## Σ3 (111)[1-10] symmetric tilt grain boundary in bcc Mo, pulled along its normal at 0 K with the lateral lattice held, 30-site bicrystal 4.5 Å across at its narrowest with boundaries 14 Å apart, 520 eV cutoff, strain counted from the clean bicrystal's length, tension positive
GGA-PBEsol results
remark: not fully relaxed
σn at ε = 23.25%: 27.6 GPa
σn at ε = 24%: 27.0 GPa

## interstitial O at the Σ5 (210)[001] symmetric tilt grain boundary in fcc Cu, one O atom per 0.14 nm² of boundary, pulled along its normal at 0 K with the lateral lattice held, 30-site bicrystal 3.6 Å across at its narrowest with boundaries 12 Å apart, strain counted from the clean bicrystal's length, tension positive
r²SCAN results
remark: not fully relaxed; a rearranged structure's, as it has already given way in part
σn at ε = 15%: 6.6 GPa